According to DFT (r2SCAN), interstitial H at the coincidence interface of C54 TiSi2(001) with Si-terminated 3C-SiC(111) (one solute atom per 0.59 nm², matched at 3:7 surface cells, rotated by 10.7°, SiC strained by 1.6% and 1%, with a the shortest axis and c the longest) (remark: not checked against measurements; an idealized interface, with no sites tried inside the SiC) has an EFS^seg, bulk TiSi2 interstitial site to TiSi2 fracture surface (negative if bound) of -0.78 eV.